First-principles data

RbSnCl3 in R-3, no. 148, Tl replacing Sn, with 25% thallium / TASK / total magnetization of the cell: 1.013 μB / maximum site-projected spin moment: 0.324 μB
ordered Si0.5Ge0.25Sn0.25 in P3m1, no. 156, neutral Ge vacancy defect (next to 1 Si and 3 Sn), supercell size: 36 atoms / DFT (PBEsol) (remark: doubtful) / total magnetization of the cell: 0.364 μB / maximum site-projected spin moment: 0.030 μB
CsTlBr2 in R-3m, no. 166, neutral Cs vacancy defect, supercell size: 28 atoms / DFT (PBEsol) / total magnetization of the cell: 0.976 μB / maximum site-projected spin moment: 0.072 μB
Rb2MnCl4 in I4/mmm, O substituting for Cl (next to 1 Mn), 1 in 16 / r2SCAN+rVV10 / total magnetization of the cell: 1 μB / maximum site-projected spin moment: 4.524 μB
Li3IrO4 in P-1, neutral Ir-on-Li antisite (site 2 of 2), 32-atom cell / DFT (PBEsol) (remark: doubtful) / total magnetization of the cell: 0.293 μB / maximum site-projected spin moment: 0.661 μB
ZnInNO in Pmc21, no. 26, neutral In vacancy defect, supercell size: 32 atoms / r2SCAN+D3(BJ) / total magnetization of the cell: 2.952 μB / maximum site-projected spin moment: 0.763 μB
InVO4-I, Pb replacing In (site 1 of 2), 1 of 4 replaced / revTPSS / total magnetization of the cell: 0.999 μB / maximum site-projected spin moment: 0.254 μB
Mn2FePt3Ni6 in P4/mmm, no. 123, Ge replacing Ni (next to 4 Mn, 4 Ni and 4 Pt), 1 of 24 replaced / DFT (PBEsol) (remark: doubtful) / total magnetization of the cell: 56.19 μB
MgMn2SnO6 in R3, S substituting for O (site 1 of 2), 1 in 24 / DFT-LDA / total magnetization of the cell: 32 μB / maximum site-projected spin moment: 4.637 μB
delafossite ScCuO2 in R-3m, no. 166, Sn replacing Sc, 1 of 13 replaced / DFT (r2SCAN) / total magnetization of the cell: 1 μB / maximum site-projected spin moment: 0.212 μB
Al5P4As in Cm, neutral P vacancy (site 3 of 4), 50-atom cell / DFT (r2SCAN) / total magnetization of the cell: 1 μB / maximum site-projected spin moment: 0.127 μB
Ba3InSe4Cl in I4/mcm, no. 140, neutral Cl vacancy defect, supercell size: 36 atoms / N12 (remark: doubtful: the result may owe much to the strain of another method's geometry) / total magnetization of the cell: 0.249 μB / maximum site-projected spin moment: 0.005 μB
Ba2LaRuO6 in R-3, no. 148, Se replacing Ru, 1 of 4 replaced / DFT (PBEsol) (remark: not the ground state) / total magnetization of the cell: 8 μB / maximum site-projected spin moment: 1.515 μB
ordered CaSe0.5Te0.5 in P4/mmm, no. 123, As replacing Se, with 25% arsenic / DFT (PBEsol) (remark: doubtful: the cell isn't fully relaxed) / total magnetization of the cell: 0.000 μB / maximum site-projected spin moment: 0.000 μB
CuC2NH2Br, Te replacing Br in a sheet, with 25% tellurium / DFT (r2SCAN) (remark: doubtful) / total magnetization of the cell: 0.333 μB / maximum site-projected spin moment: 0.078 μB
L12 FePd3 in Pm-3m, no. 221, Ru replacing Fe, 1 of 8 replaced / BEEF-vdW (remark: doubtful) / total magnetization of the cell: 32.74 μB